According to PBEsol on HSE06 geometries, Ir at the Ga position (Ir(Ga)) in β-gallium sesquioxide [C2/m, no. 12] (charge +1, spin 1/2, on the Ga site with 6 O at a mean 2.00 Å, about Cs symmetry, nucleus: Ga with 4 O at 1.82 to 1.88 Å, 3.37 Å from the atom with the most spin, mean of 2 alike) (remark: the sign means little, as η is near 1) has a C_Q(⁶⁹Ga) of -20.9 MHz.

At the r2SCAN on HSE06 geometries level, Pd at the Ga position (Pd(Ga)) in α-gallium mononitride (charge -1, spin 1, about Cs symmetry, nucleus: Ga with 4 N at 1.95 to 1.96 Å, 5.13 Å from the atom with the most spin) shows a C_Q(⁶⁹Ga) of 0.53 MHz and a Voronoi spin population of the atom of 0.003 electrons.